Calculated properties

## Si, gold on a lattice site paired with the fluorine interstitial (Au_{Si}–F_{i})
r2SCAN results
association energy (isolated defects minus complex) for (Au_{Si}-F_{i})^{2+} from Au_{Si}^{+} + F_{i}^{+}: 0.43 eV
association energy (isolated defects minus complex) for (Au_{Si}-F_{i})^{+} from Au_{Si}^{0} + F_{i}^{+}: 0.54 eV
association energy (isolated defects minus complex) for (Au_{Si}-F_{i})^{0} from Au_{Si}^{-} + F_{i}^{+}: 0.85 eV
association energy (isolated defects minus complex) for (Au_{Si}-F_{i})^{-} from Au_{Si}^{0} + F_{i}^{-}: 0.76 eV

## GaN, carbon-for-nitrogen substitution paired with a calcium-for-gallium substitution (CN–CaGa)
HSE06 results
association energy (isolated defects minus complex) for (C_{N}-Ca_{Ga})^{2+} from C_{N}^{+} + Ca_{Ga}^{+}: 2.38 eV
association energy (isolated defects minus complex) for (C_{N}-Ca_{Ga})^{-} from C_{N}^{0} + Ca_{Ga}^{-}: 0.59 eV
association energy (isolated defects minus complex) for (C_{N}-Ca_{Ga})^{2-} from C_{N}^{-} + Ca_{Ga}^{-}: -1.33 eV